Computed values

orthorhombic Fe2Pd3Pt2Ni [Amm2], -3% axial strain in the [010] direction | DFT (PBEsol) | volume 13 Å³/atom
orthorhombic Pd4Cu3Ag2 [Immm] | PET-MAD-S 1.6 (machine-learned potential) (remark: without LO-TO splitting) | top optical phonon 197 cm-1
Ta2MoS6, nanosheet | MACE-MPA-0 (machine-learned potential) | energy of formation -1.0 eV/atom
trigonal MoReS4 [P-3m1], under 0.5 GPa | rev-vdW-DF2 | volume 17 Å³/atom
Sn2Cd4Se3Te3 [Cm] | HSE06 hybrid DFT | density 5.479 g/cm³ | mean distance to the nearest neighbour 2.764 Å | lattice constant a 7.455 Å | lattice constant b 13.33 Å | lattice constant c 8.794 Å | β of the conventional cell 115.0 °
rhombohedral CaZnPH [R-3m] | DFT (PBEsol) | lattice constant a 3.981 Å | lattice constant c 28.25 Å | density 3.531 g/cm³ | mean distance to the nearest neighbour 2.115 Å
rhombohedral ordered Hg0.75Zn0.25Se0.5Te0.5 [R3m] | PET-OMat-S (machine-learned potential) | elastic constant C44 12.58 GPa | Poisson's ratio (Hill average) 0.339 | longitudinal speed of sound in a polycrystal 2.840 km/s | transverse speed of sound in a polycrystal 1.403 km/s | elastic Debye temperature 147.7 K
Pb4MgS3Se2 [I4mm] | HSE06 hybrid DFT | calculated band gap 1.3 eV
monoclinic C12Cl8N4S2 [C2/m], under 1 GPa | HSE06+D3 | longest distance from N to its first shell of neighbours 1.449 Å | change in volume -8.373 %
orthorhombic VGeO4 [Pmmn] | HSE06 hybrid DFT (remark: doubtful: it includes the strain energy of another functional's geometry) | energy of formation -2.1 eV/atom
tetragonal Co6InSb [P4/mmm] | r2SCAN meta-GGA | net moment 1.3 μB/atom
BaHgIn [P63/mmc] | PBEsol+D3(BJ) (remark: doubtful: it includes the strain energy of another functional's geometry) | energy of formation -0.5 eV/atom
trigonal ordered CsLaTe0.5Se1.5 [P3m1] | r2SCAN meta-GGA | calculated band gap 2.0 eV
cubic ZrB12 [Fm-3m] | r2SCAN meta-GGA | lattice constant a 7.392 Å | density 3.634 g/cm³ | mean distance to the nearest neighbour 1.762 Å | shortest distance from Zr to its first shell of neighbours 2.745 Å | longest distance from Zr to its first shell of neighbours 2.745 Å; vs expt.: a = 7.41 Å (D2f), density = 3.63 g/cm³ (cubic)
normal spinel MgAl2O4, -0.5% isotropic strain within the (110) plane | r2SCAN meta-GGA (remark: doubtful) | hole mass (harmonic mean over directions) 2.327 m_e
trigonal W4RuRhAl6 [P-3m1] | r2SCAN meta-GGA | volume 14 Å³/atom